First-principles data

According to DFT (PBEsol), Ag2MgSnS4 (space group Ama2) has a ΔHf of -0.54 eV atom⁻¹.

According to WC, Bi₅SnS₅ (space group C2/m) (remark: doubtful: it includes the strain energy of another functional's geometry) has a ΔHf of -0.19 eV atom⁻¹.